Simulation summary

According to PBEsol on HSE06 geometries, the (C_O + H_i) complex in monoclinic ZrO2 (charge 0, spin 1/2, on the O site with 3 Zr at a mean 2.09 Å, about C1 symmetry, nucleus: Zr with 6 O at 2.04 to 2.29 Å and 1 C at 2.33 Å, 2.33 Å from the atom with the most spin) (remark: this charge is never the stable one) has a quadrupolar coupling constant of ⁹¹Zr of -22.5 MHz and a Voronoi spin population of the atom of 0.045 electrons. According to HSE06, Al on Zr's site next to a vacancy of O in HfZrO4 [Pc] (polar orthorhombic phase, Hf and Zr in alternate (001) planes, charge +2, spin 1/2, on the O site with 2 Hf and 2 Zr at a mean 2.19 Å, about C1 symmetry, nucleus: Zr with 7 O at 2.04 to 2.51 Å, 2.51 Å from the atom with the most spin) has a quadrupolar coupling constant of ⁹¹Zr of -40.1 MHz, a quadrupole asymmetry parameter of 0.40, a Voronoi spin population of the atom of -0.006 electrons, a net s-electron spin within the atom's projector augmented-wave sphere of -0.001 electrons and an atomic d spin population ρ_d (PAW sphere) of -0.005 electrons.